First-principles data

When ordered LuAl₀.₇₅Ga₀.₂₅C (Cm) is calculated with r2SCAN+SOC (remark: doubtful: it includes the strain energy of another functional's geometry), the enthalpy of formation is -0.59 eV atom⁻¹. We ran BEEF-vdW on ZrNbSn₂Te₂Se₆ (Pm) (remark: doubtful: it includes the strain energy of another functional's geometry) and found that its enthalpy of formation is -0.56 eV atom⁻¹. We ran r2SCAN+D3(BJ)-ATM on ordered Cd₀.₂₅Zn₀.₇₅Se₀.₅Te₀.₅ (P3m1) and found that its enthalpy of formation is -0.61 eV atom⁻¹. When Co₂ZnGe (P4/mmm) is calculated with PBEsol, the enthalpy of formation is -0.17 eV atom⁻¹. When Cr3Co5 (Cmmm) is calculated with PET-OMat-S (machine-learned potential), the enthalpy of formation is 0.07 eV atom⁻¹. When Ru₉Ir (P6̄m2) is calculated with SCAN+rVV10 (remark: doubtful: it includes the strain energy of another functional's geometry), the enthalpy of formation is -0.01 eV atom⁻¹. We ran vdW-DF3-opt2 on ordered K₀.₅Li₀.₅CuBr₂ (I222) (remark: doubtful: it includes the strain energy of another functional's geometry) and found that its enthalpy of formation is -1.13 eV atom⁻¹. We ran PBEsol on Y3Ag2Si4 (C2/m) and found that its enthalpy of formation is -0.69 eV atom⁻¹. We ran optB86b-vdW on CoPtNi₂ (I4/mmm) (remark: doubtful: it includes the strain energy of another functional's geometry) and found that its enthalpy of formation is -0.05 eV atom⁻¹. When Ba₂SrAlO (P4/mmm) is calculated with HSE06, the enthalpy of formation is -1.11 eV atom⁻¹. When RbLiH2Cl4 (I222) is calculated with PET-MAD-S 1.6 (machine-learned potential), the enthalpy of formation is -1.36 eV atom⁻¹. We ran PBEsol on ordered TiRu₂Sn₀.₂₅Ge₀.₇₅ (Pm3̄m) and found that its enthalpy of formation is -0.67 eV atom⁻¹. When Ca₂Mn₂VO₈ (C2) is calculated with PBEsol, the enthalpy of formation is -2.43 eV atom⁻¹. We ran rMS-RPBEl on RhSb₃Se₈ (R3̄m) (remark: doubtful: it includes the strain energy of another functional's geometry) and found that its enthalpy of formation is -0.15 eV atom⁻¹. When Pt₃Ag₅ (P4/mmm) is calculated with HSE06 (remark: doubtful: it includes the strain energy of another functional's geometry), the enthalpy of formation is 0.00 eV atom⁻¹. We ran r2SCAN on YIr₂P₂ (P4/nmm) and found that its enthalpy of formation is -1.10 eV atom⁻¹. When CaGaAl₂ (Pnma) is calculated with TM (remark: doubtful: it includes the strain energy of another functional's geometry), the enthalpy of formation is -0.27 eV atom⁻¹. When Mn2V2Cr3Ru (Pmmm) is calculated with SevenNet-l3i5 (machine-learned potential), the enthalpy of formation is -0.08 eV atom⁻¹. When ordered Ga₀.₅Al₀.₅P₀.₅As₀.₅ (P3m1) is calculated with PET-OMat-S (machine-learned potential), the enthalpy of formation is -0.46 eV atom⁻¹. When HfSc₂MnRu₂ (I4/mmm) is calculated with vdW-DF2 (remark: doubtful: it includes the strain energy of another functional's geometry), the enthalpy of formation is -0.46 eV atom⁻¹. We ran LDA on YNbSi (P4/nmm) (remark: doubtful: it includes the strain energy of another functional's geometry) and found that its enthalpy of formation is -0.67 eV atom⁻¹. When Rh₂AgAu₃Zn₆ (I4mm) is calculated with PET-OMAD-S (machine-learned potential), the enthalpy of formation is -0.30 eV atom⁻¹. We ran PBEsol on TaMo6 (R-3m) and found that its enthalpy of formation is -0.08 eV atom⁻¹. We ran vdW-DF3-opt1 on V₂WSiGe₅ (P1) (remark: doubtful: it includes the strain energy of another functional's geometry) and found that its enthalpy of formation is -0.14 eV atom⁻¹. When SrGeSe3 (C2/m) is calculated with r2SCAN+D3(BJ) (remark: doubtful: it includes the strain energy of another functional's geometry), the enthalpy of formation is -1.09 eV atom⁻¹. When TiMo₇N₈ (P6̄m2) is calculated with BLYP (remark: doubtful: it includes the strain energy of another functional's geometry), the enthalpy of formation is -0.68 eV atom⁻¹. When ordered K₀.₅Na₀.₅HgBr₃ (R3̄) is calculated with r2SCAN, the enthalpy of formation is -1.18 eV atom⁻¹. When SrTaNO₂ (Pmc2₁) is calculated with MACE-MPA-0 (machine-learned potential), the enthalpy of formation is -2.53 eV atom⁻¹. We ran r2SCAN+D3(BJ) on HfZr₂SSe₃Te₂ (Cm) and found that its enthalpy of formation is -1.44 eV atom⁻¹. When ordered Cd₀.₁₂₅Hg₀.₁₂₅Zn₀.₇₅Se (Cm) is calculated with PBEsol, the enthalpy of formation is -0.57 eV atom⁻¹. When a sheet of PtV2Te6 (C2/m) (1 layer) is calculated with r2SCAN+D3(BJ), the enthalpy of formation is -0.30 eV atom⁻¹. We ran PET-MAD-S 1.6 (machine-learned potential) on In₂AlNAs₂ (P3m1) and found that its enthalpy of formation is -0.21 eV atom⁻¹.